Computed values

[GFN1-xTB (tight binding)] Sn3Ge4Si3 (space group R3m): volume = 26 Å³/atom
[GGA-PBE] Sc3In2Al3N8 (space group Cm), +2.25% biaxial strain in the (010) plane: volume = 11 Å³/atom